Computed values

We ran r2SCAN on Ta5Mo2 in No. 12 (remark: metallic, and in good metals electrons carry most of the heat) and found that its bulk/shear modulus ratio is 2.72, its compressional wave velocity is 4.67 km s⁻¹, its vt is 2.32 km s⁻¹, its average sound velocity is 2.60 km s⁻¹, its ΘD is 300 K and its glass limit of κ_lat is 0.77 W/mK. When Ag2GaSnS4 in I-4 is calculated with r2SCAN, the Fermi-level density of states g(EF) in the presence of SOC is 0.24 per eV per atom. When ordered BaMg0.5Zn2.5 in No. 1 is calculated with r2SCAN, the L* value is 81, the color coordinate a* is 2, the b* (CIELAB color) is 2 and the CIELAB chroma is 3. We ran r2SCAN on La2CoNi3As4 in No. 115 and found that its mean atomic volume is 17.1 Å3/atom. When BiCrGeO6 in No. 102 is calculated with r2SCAN+U, the elastic stiffness constant C11 is 256 GPa, the elastic stiffness constant C12 is 173 GPa, the elastic stiffness constant C13 is 141 GPa, the elastic stiffness constant C33 is 450 GPa, the elastic stiffness constant C44 is 105 GPa and the elastic stiffness constant C66 is 208 GPa. We ran r2SCAN on TmPS in Pnma and found that its shear modulus μ is 60.8 GPa, its modulus of elasticity is 149 GPa, its Poisson's ratio is 0.23, its ρ is 6.74 g/cm3, its bulk modulus is 91.0 GPa and its A^U is 0.39. When CaCuZnAl in No. 160 is calculated with r2SCAN, the spectral extent of optical hyperbolicity is 0.00 eV and the average interband ε₂ between 800 and 2500 nm is 22. We ran r2SCAN on Sc2ZrNi9 in R-3m and found that its volume dependence of the magnetic moment, ∂ln m/∂ln V is 3.19 and its bulk modulus is 177 GPa.